nonpolar orthorhombic Pbcn polymorph of HfO2 at an Co cation fraction of 9.38% and a compensating O-vacancy site fraction of 4.69%, stress-free, Hf29Co3O61 SQS supercell, one configuration | HSE06 on r2SCAN+rVV10 geometries (remark: not checked against measurements) | energy relative to the polar o-phase (Pca2_1) 61.5 meV per formula unit
isolated He⁰–N⁰ atom pair, lowest-energy electronic solution found, classical scattering integral over the repulsive part of the pair potential, energy as E_CM | scalar-relativistic PBE0 (remark: not checked against measurements) | σ_m at 100 eV 0.570 Å² | σ_m at 300 eV 0.255 Å² | σ_m at 1000 eV 0.0758 Å² | σ_m at 3000 eV 0.0184 Å²
the aqueous cleavage of the Si-Si bond of SiH(OSiH3)(SiH3)-SiH3 (a cluster model of silicon's native oxide) by HF, 3 further explicit waters, etchant at 1 mol/L, associative path | LC-ωPBE-D3(BJ)/SMD//B3LYP-D4 (remark: this method missed its lab check; the change with temperature is unreliable) | log10 of the pseudo-first-order Eyring rate constant per bond in s⁻¹ at 80 °C and 1 mol/L etchant -3.4
oxygen vacancy near the a-HfO2/a-SiO2 interface, 0.3 Å into the amorphous HfO2 from interface 1, total charge +1, reaction: H in the O vacancy → the vacancy + H on a nearby anion | HISS (remark: one path at one site in one model; the products have a lower arrangement; not checked against measurements) | activation energy for the reverse reaction, E_a,r 0.15 eV | ΔE = E_final − E_initial 2.18 eV
bare Mo(110) versus amorphous Si3N4 with 4.3 NH2 and 4.3 NH per nm², initial uptake of MoCl5 after the inhibitor aniline (100 Pa; a layer with a one-molecule gap in each cell wherever it stays), precursor at 10 Pa | transition-state theory on rev-vdW-DF2//r2SCAN+rVV10 (no better than guessing on published processes) (remark: this method missed its lab check on sticking probabilities; first steps on ideal surfaces, not a film's selectivity; one patch of a glass that a learned potential made; the limits are for a further step that takes 1 s or no time; the slab has a lower form; this approach missed its lab check on selectivity; uptake on Mo(110) may be too high; uptake on Si3N4 may be too high) | lower bound on the base-10 logarithm of the uptake rate on Mo(110) relative to Si3N4 at 550 °C 0.4 | log10(uptake rate on Mo(110) / uptake rate on Si3N4) at 550 °C, upper limit 1.4
InGaZnO4 (space group P2/m), vacancy of Ga next to interstitial H, with its cations ordered, net spin 1 μB at charge -1 and 0 μB at charge -2 | DD-r2SCAN (remark: one charge is never the lowest (negative U); such barriers missed their lab check, and real ones can be far lower) | classical barrier to electron trapping by the defect in charge state -1, from configuration-coordinate curves 0.12 eV | E_b (Marcus), electron capture, q = -1 0.21 eV | non-radiative hole-capture barrier by Marcus theory, starting from charge state -2 0.12 eV
the gas-phase reaction [GaCl]2 → 2 GaCl | a collision-limit estimate on r2SCAN-D4//PBE0-D3(BJ) (remark: not checked against measurements) | common logarithm of an upper bound on the high-pressure-limit rate constant in s⁻¹ at 200 °C 9.2 | common logarithm of an upper bound on the high-pressure-limit rate constant in s⁻¹ at 300 °C 10.4 | common logarithm of an upper bound on the high-pressure-limit rate constant in s⁻¹ at 400 °C 11.2
dried a-SiO2 slab with a free OH coverage of 1.4 nm⁻² and strained Si exposed at the surface, Si atom (in C3H9Si; bonded to 3 C, and to O of the surface) of the adsorbed product of the step O-H* + SiMe3(NMe2) → O-SiMe3* + HNMe2, surface coverage 0.69 nm⁻² | PBEsol ΔSCF on r2SCAN+rVV10 geometries (remark: its lab check passed, but had no case like this; one small patch, and a learned potential made the glass; the surface is metastable, as it has a lower form; the product may have lower forms) | BE(Si 2p3/2) relative to E_vac of the surface prior to adsorption (single-line experimental calibration) 106.27 eV | ΔE_B(Si 2p3/2) relative to the substrate line -2.30 eV
wurtzite AlN (space group P63mc), O on N's site next to Si on Al's site, in its lowest form at each charge | DFT (r2SCAN) (remark: not checked against measurements) | Ω_rel at q = 0 2.5 Å^3 | dE_f/dε for biaxial strain in the (001) plane, tension positive, q = 0 -52 meV/% | minimum ∂E_form/∂ε over orientations, uniaxial tension along [100] with lateral relaxation, charge state 0 -49 meV/% | maximum ∂E_form/∂ε over orientations, uniaxial tension along [100] with lateral relaxation, charge state 0 42 meV/%
slab model of the tetragonal Hf0.5Zr0.5O2 (101) surface (P42/nmc, free-standing, 5 cation layers), layered order with alternate Hf and Zr planes, 3.6 × 3.6 × 5.2 Å reference cell for indices, 2×1 in-plane repeat, no surface passivation | one-shot HSE06 on r2SCAN+rVV10 orbitals and geometries (remark: not checked against measurements; the k-mesh can miss a band edge) | EA (bulk band edge, mean of both faces) 2.31 eV
the gas-phase dissociation InMe(NH2) → InMe + NH2 | CCSD(T)//ωB97X-D3(BJ) (remark: not checked against measurements) | BDE(0 K) 1.59 eV
adsorbate-free Cu(111), Br atom (bonded to 3 Cu of the surface) of adsorbed atomic Br, surface coverage 1.14 nm⁻² | RPBE ΔSCF on r2SCAN+rVV10 geometries | Fermi-referenced Br 3d5/2 XPS binding energy calibrated to a single measured peak 68.85 eV
S_Si at the (113) twin boundary in C54 TiSi2, replacing Si at 1.6 Å from the GB plane, one solute per 0.72 nm² of boundary, axes chosen so that a < b < c | DFT (r2SCAN) (remark: not checked against measurements) | segregation energy from substitutional solution in the TiSi2 bulk (negative when the solute is bound) 0.00 eV
Ru(0001) surface with a 1/4 ML p(2×2) oxygen adlayer in hcp hollow sites, surface Ru atom (bonded to H, O and 9 Ru; 1.1 Å below the adsorbate-free surface's top heavy atom; one of 2 alike) beside reacted HI (split into I (on Ru) and H (on Ru)), surface coverage 0.99 nm⁻² | r2SCAN+rVV10 (remark: other products may be lower) | interatomic distance between bonded Ru and H atoms 1.87 angstrom | interatomic distance between bonded Ru and O atoms 2.02 angstrom | shortest Ru-Ru bond distance 2.55 angstrom | d_max(Ru–Ru) 2.84 angstrom
cubic indium oxide, point defect S_O, neutral charge state, defect density 1×10²⁰ cm⁻³ | HSE06 (partly with r2SCAN force constants) + T-matrix and Boltzmann transport (remark: the same calculation in r2SCAN missed its lab check) | lattice thermal conductivity at 300 K with a boundary scattering length of 20 nm 3.50 W/m·K | lattice thermal conductivity at 300 K with a boundary scattering length of 100 nm 5.63 W/m·K | lattice thermal conductivity at 300 K with a boundary scattering length of 1000 nm 9.30 W/m·K
monoclinic zirconia (space group No. 14), point defect Fe_Zr, charge -1, spin 5/2, about C1 symmetry, nucleus: O with 3 Zr at 2.12 to 2.20 Å and 1 Fe at 2.34 Å, 2.34 Å from the atom with the most spin | hybrid DFT (HSE06) | p-orbital spin population in the atom's PAW sphere 0.033 electrons
gaseous (dimethylamino)trimethylsilane (SiMe3(NMe2)), Si atom (bonded to N and 3 C), one molecule in free space | r2SCAN ΔSCF on r2SCAN+rVV10 geometries | Si 2p3/2 core-electron binding energy (CEBE) relative to vacuum after calibration to a single measured line 105.85 eV | Si 2p3/2 binding energy shift relative to Si bonded to 4 H in gas-phase SiH4 -1.25 eV | initial-state contribution to the silicon 2p3/2 chemical shift from silicon with 4 bonded hydrogen neighbours in SiH4 vapour -0.62 eV | final-state term of ΔBE(Si 2p3/2) vs. gas-phase SiH4 (reference Si bonded to 4 H) -0.63 eV
aqueous [La(HPO4)(H2O)8]⁺, capped square antiprismatic, singlet, ligand bound by 1 phosphoryl O, protonated at phosphoryl O; ligand, in any protonation state: phosphate | B3LYP-D4/C-PCM with no outer waters | maximum harmonic frequency ω_max 3841 1/cm
Si–O bond-breaking reaction of Si(OSiH3)(OH)2-OSiH3 (SiO2 cluster model) in water with NH2OH as the O-nucleophile, plus 3 explicit H2O, etchant conc. 1 M, proceeding associatively | PBE0-D3(BJ)/SMD//B3LYP-D4 (remark: this method missed its lab check; the change with temperature is unreliable) | log10 of the pseudo-first-order Eyring rate constant per bond in s⁻¹ at 80 °C and 1 mol/L etchant -1.9
gaseous trimethoxo(pentamethylcyclopentadienyl)titanium (Ti(C5Me5)(OMe)3), Ti atom (bonded to 3 O and 5 C), one molecule in free space | r2SCAN on r2SCAN+rVV10 geometries | Bader atomic charge q(Ti) in the electronic ground state 2.09 e | Bader charge of Ti with the core hole (hole charge included) 1.82 e
Ru at the coincidence interface of Cu(111) with two sheets of graphene, one solute atom per 0.66 nm², matched at 12:13 surface cells, rotated by 16.1°, graphene strained by -1.5% and -1.5% | r2SCAN+rVV10 (remark: the same calculation in r2SCAN missed its lab check; an idealized interface, with no sites tried inside the graphene) | free-surface minus interface segregation energy per solute atom (Rice-Wang, negative = embrittling), with the solute on the Cu fracture surface 0.02 eV | change in work of separation per unit area (solute on the Cu fracture surface) 0.00 J/m^2
clean TiN(100), MoO2Cl2 adsorbed on a full inhibitor layer of hexamethyldisilazane (bound by SiMe3(NHSiMe3) → Si2C6H18N* + ½ H2; 1.7 per nm²), less one molecule per cell,, cell footprint 1.78 nm² | rev-vdW-DF2//r2SCAN+rVV10 (remark: not checked against measurements; its electronic state is in doubt) | molecular E_ads, negative for exothermic adsorption -4.32 eV
pseudomorphic Ru/Nb(100) | RPBE (remark: the same calculation in r2SCAN+rVV10 missed its lab check on wetting) | layer 1 addition energy per atom, relative to the equilibrium bulk metal (negative: wets) -0.61 eV | layer 2 addition energy per atom, relative to the equilibrium bulk metal 0.85 eV | layer 3 addition energy per atom, relative to the equilibrium bulk metal 0.59 eV | excess surface energy of the monolayer-covered substrate over the bare substrate, bulk-metal reference -0.88 J/m^2 | −E_ads per atom for the first monolayer, relative to free atoms (positive = bound) 6.59 eV | burial energy per atom of the first monolayer, below the substrate's top layer 0.37 eV
β-silicon nitride, point defect Mn_Si, total magnetization (μB): 3 for q = 0, 4 for q = -1 | DD-r2SCAN (remark: such barriers missed their lab check, and real ones can be far lower) | non-radiative hole-capture barrier by Marcus theory, starting from charge state -1 0.25 eV
lithium copper silicide (LiCu2Si) (space group No. 225) | DFT (PBEsol) (remark: not checked against measurements) | squared Drude plasma energy 59.2 eV²
the gas-phase dissociation ZrCl3(NHMe) → ZrCl3 + NHMe | r2SCAN-D4//ωB97X-D3(BJ) (remark: not checked against measurements) | BDE(0 K) 3.88 eV
an adlayer of N(CH3)2 on Mo/N-terminated β-Mo2N(001), 1.08 nm² cell | rev-vdW-DF2 (remark: not checked against measurements; at best metastable in rev-vdW-DF2; a forced packing, past saturation) | average formation energy per adsorbate at a coverage of 7.4 nm⁻², relative to gas-phase CH4, NH3 and H2 2.28 eV
hydrogen-terminated Si(001) 2×1 surface, band of the twist of GeH2 bonded to two Si (mixed with the wag of GeH2 bonded to two Si; 2 modes per cell) at the reacting site before the step H* + H* → H2(g) (with one atom from each of two neighbouring top atoms that aren't dimerised (GeH-H and GeH-H); each site atom also has an outer H), cell covering 2.4 square nanometres | DFT (PBEsol) | intensity-weighted band centre (harmonic) 553 1/cm
titanium aluminum nitride (Ti2AlN) (space group No. 194), point defect v_N (q = 0), reference state for the removed atom: pure N | PBEsol on rescaled r2SCAN geometries (remark: not checked against measurements) | energy of formation 5.06 eV
one Ru atom on free-standing monolayer 1H-MoS2 with two S vacancies, one in each face and as close as they can be, at 2% biaxial tension | r2SCAN+rVV10 (remark: not checked against measurements; assumes that the spin changes freely; leaving the opening costs more) | ΔE‡ for passage through the sheet, relative to the landing site 1.49 eV
CH3CNCH2(a) → CH3CNCH(a) + H(a) on IrAl(110)-Al/Ir | harmonic transition-state theory on r2SCAN+rVV10//rev-vdW-DF2 (remark: the same calculation in rev-vdW-DF2 missed its lab check on barriers) | base-10 logarithm of the forward reaction rate constant in s⁻¹ at 200 °C 11.1 | base-10 logarithm of the forward reaction rate constant in s⁻¹ at 300 °C 11.6 | base-10 logarithm of the forward reaction rate constant in s⁻¹ at 400 °C 11.9 | log10 of the site-normalized backward rate constant in s⁻¹ at unit coverages, 300 °C 4.5
bare W(110), tetrakis(dimethylamido)hafnium adsorbed on a full inhibitor layer of 3-hexyne (bound by hexyne → C6H9* + ½ H2; 3.4 per nm²), less one molecule per cell,, 1.48 nm² cell, gas at 10 Pa | transition-state theory on rev-vdW-DF2//r2SCAN+rVV10 (remark: not checked against measurements; with estimated vibrations) | log10 of the equilibrium site occupancy (fraction of sites) by the intact molecule at 250 °C, neglecting reactions -9.1